{"formula": "C16H13FN2O2", "sg": "P-1, triclinic", "xc": "r2SCAN+rVV10", "energy above hull [meV/atom]": 260, "cohesive energy [eV/atom]": 5.16, "density [g/cm³]": 1.45}
{"formula": "RbAgHfTeSe2", "sg": "P21/m", "xc": "r2SCAN+rVV10", "energy above hull [meV/atom]": 0.0, "cohesive energy [eV/atom]": 4.26, "density [g/cm³]": 6.51, "formation energy with spin-orbit coupling [eV/atom]": -1.158}